Calculated properties

When TiNbAlC (space group P-3m1) is calculated with PET-OMat-S (machine-learned potential), the volume per atom is 14.4 Å³/atom.

We ran PBE+D3(BJ) on a neutral Mo vacancy in TaMoS4 (space group P-6m2) (24-atom cell) and found that its electronic density of states near the Fermi level (within about 0.4 eV) is 0.684 states/eV per atom.

When a sheet of Cu<sub>2</sub>Bi<sub>2</sub>Al<sub>2</sub>S<sub>3</sub>Cl<sub>8</sub> (space group P6<sub>3</sub>/m) (2 ML) is calculated with PBE+D3(BJ), the mean nearest-neighbor separation is 2.237 angstrom, the thickness between the outermost atoms is 23.92 angstrom and the mean interlayer distance is 11.63 angstrom.

When AlSb (space group I-4m2) is calculated with GGA-PBE, the formation enthalpy is 0.07 eV/atom. As measured, AlSb (cubic, F-43m) has a formation enthalpy of -50.2 kJ/mol (298 K).

We ran LDA on TiSi (space group Cmmm) and found that its electronic density of states near the Fermi level (within about 0.2 eV) is 0.568 states/eV per atom and its mean Fermi velocity ⟨v<sub>F</sub>⟩ is 4.414 10⁵ m/s.

We ran GGA-PBE on a Sb-for-P substitution (Sb<sub>P</sub>) (next to 3 Mn and 6 Ni) in MnNiP (space group P-62m) (1/9 substitution) and found that its electronic density of states near the Fermi level (within about 0.4 eV) is 0.658 states/eV per atom, its spin polarization around the Fermi energy is -41.84 %, its total spin moment per cell is 21.06 μ_B and its highest spin moment of any atom is 2.408 μ_B.

When a Mn-for-Cu substitution (Mn<sub>Cu</sub>) in RuCu<sub>2</sub>Al<sub>6</sub> (space group P-3m1) (1/8 substitution) is calculated with PET-OMat-S (machine-learned potential), the ΔE<sub>sub</sub> is 0.85 eV.

We ran PBE+D3(BJ) on ordered Si<sub>0.5</sub>Ge<sub>2.5</sub>N<sub>4</sub> (space group Pm) (remark: doubtful: it includes the strain energy of another functional's geometry) and found that its ΔE<sub>mix</sub> vs. P63/m Si<sub>3</sub>N<sub>4</sub> and P63/m Ge<sub>3</sub>N<sub>4</sub> is 10.62 meV per atom.